First-principles data

crystal; space group; system; theory; remark; result
tetragonal WSi2; I4/mmm; interstitial O; DFT (r2SCAN); -; "binding energy for single-O insertion -1.38 eV; effective volume of one added oxygen atom 10.5 Å3; difference in total cell magnetic moment (with minus without one interstitial O atom) 0.00 μB"
orthorhombic Fe3B; Pnma, #62; O interstitial (O_i); DFT (r2SCAN); -; "binding energy for single-O insertion 0.36 eV; effective volume of one added oxygen atom 9.2 Å3; difference in total cell magnetic moment (with minus without one interstitial O atom) 1.3 μB"
Fe7InN2; Fm-3m; interstitial O; DFT (r2SCAN); with a doubt in its output; binding energy for single-O insertion 1.46 eV
spiroffite-type Co2Te3O8; -; interstitial O (O_i); r²SCAN+U; -; "binding energy for single-O insertion 0.11 eV; effective volume of one added oxygen atom -6.9 Å3; difference in total cell magnetic moment (with minus without one interstitial O atom) 0.00 μB; magnitude of the relaxation volume of a single O interstitial 6.91 Å3"
Y3TaN4; Cmmm, #65; O interstitial (O_i); DFT (r2SCAN); -; "binding energy for single-O insertion 2.29 eV; effective volume of one added oxygen atom 13.5 Å3; difference in total cell magnetic moment (with minus without one interstitial O atom) 0.00 μB"
Zr6O; P-31m, #162; interstitial O (O_i); DFT (r2SCAN); -; "binding energy for single-O insertion 6.04 eV; effective volume of one added oxygen atom 1.0 Å3; difference in total cell magnetic moment (with minus without one interstitial O atom) 0.00 μB"
Pt9Zn2Sb; P4/mmm, #123; O interstitial (O_i); DFT (r2SCAN); -; "binding energy for single-O insertion -1.01 eV; effective volume of one added oxygen atom 13.5 Å3; difference in total cell magnetic moment (with minus without one interstitial O atom) 0.00 μB"
EuNiIn5; P4/mmm, #123; O interstitial (O_i); DFT (r2SCAN); -; "binding energy for single-O insertion 2.18 eV; effective volume of one added oxygen atom 14.5 Å3; difference in total cell magnetic moment (with minus without one interstitial O atom) 0.00 μB"
PbO2; Pnma; interstitial O; DFT (r2SCAN); -; "binding energy for single-O insertion -1.17 eV; effective volume of one added oxygen atom 14.6 Å3; difference in total cell magnetic moment (with minus without one interstitial O atom) 0.98 μB"
ordered Hf0.5Ti0.5Pd3; P6_3/mmc, #194; O interstitial (O_i); DFT (r2SCAN); -; "binding energy for single-O insertion 1.30 eV; effective volume of one added oxygen atom 11.1 Å3; difference in total cell magnetic moment (with minus without one interstitial O atom) 0.00 μB"
alpha-Si3N4; P31c; interstitial O; DFT (r2SCAN); with the framework broken; binding energy for single-O insertion -1.45 eV
Mg4ZrN4; P-1, #2; O interstitial (O_i); DFT (r2SCAN); with the framework broken; binding energy for single-O insertion 2.97 eV
Hf8C4N; R-3m, #166; O interstitial (O_i); DFT (r2SCAN); -; "binding energy for single-O insertion 6.14 eV; effective volume of one added oxygen atom -0.8 Å3; difference in total cell magnetic moment (with minus without one interstitial O atom) 0.00 μB"
ScNi4Ge2; P4_2/mnm, #136; O interstitial (O_i); DFT (r2SCAN); -; "binding energy for single-O insertion 1.94 eV; effective volume of one added oxygen atom 8.0 Å3; difference in total cell magnetic moment (with minus without one interstitial O atom) 0.00 μB"
TaNbC; P3m1; interstitial O; DFT (r2SCAN); -; "binding energy for single-O insertion 2.85 eV; effective volume of one added oxygen atom 2.1 Å3; difference in total cell magnetic moment (with minus without one interstitial O atom) 0.00 μB"
Cu8Si; I4/mmm; interstitial O; DFT (r2SCAN); -; "binding energy for single-O insertion 0.79 eV; effective volume of one added oxygen atom 11.9 Å3; difference in total cell magnetic moment (with minus without one interstitial O atom) 0.00 μB"
Hf2NbC2; C2/c, #15; O interstitial (O_i); DFT (r2SCAN); -; "binding energy for single-O insertion 5.29 eV; effective volume of one added oxygen atom -1.2 Å3; difference in total cell magnetic moment (with minus without one interstitial O atom) 0.00 μB"
Fe7Ni2; P-3m1, #164; O interstitial (O_i); DFT (r2SCAN); with a doubt in its output; binding energy for single-O insertion 0.59 eV
Sc4C3; I-43d, #220; O interstitial (O_i); DFT (r2SCAN); -; "binding energy for single-O insertion 2.66 eV; effective volume of one added oxygen atom 9.0 Å3; difference in total cell magnetic moment (with minus without one interstitial O atom) 0.00 μB"
RbFe2P2; I4/mmm; interstitial O; DFT (r2SCAN); -; "binding energy for single-O insertion 2.80 eV; effective volume of one added oxygen atom 5.4 Å3; difference in total cell magnetic moment (with minus without one interstitial O atom) 0.00 μB"
Hf4N3; R3m; interstitial O; DFT (r2SCAN); -; "binding energy for single-O insertion 5.16 eV; effective volume of one added oxygen atom 0.0 Å3; difference in total cell magnetic moment (with minus without one interstitial O atom) -4.95 μB"
Mn3Sn2Ge; P6/mmm, #191; O interstitial (O_i); DFT (r2SCAN); -; "binding energy for single-O insertion 1.49 eV; effective volume of one added oxygen atom 7.7 Å3; difference in total cell magnetic moment (with minus without one interstitial O atom) 1.85 μB"
SrMg5Ge2; Immm, #71; O interstitial (O_i); DFT (LDA); -; "binding energy for single-O insertion 5.02 eV; effective volume of one added oxygen atom 6.3 Å3; difference in total cell magnetic moment (with minus without one interstitial O atom) 0.00 μB"
BaMg3Ga2; C2/m, #12; O interstitial (O_i); MS2; -; "binding energy for single-O insertion 3.76 eV; effective volume of one added oxygen atom 10.8 Å3; difference in total cell magnetic moment (with minus without one interstitial O atom) 0.00 μB"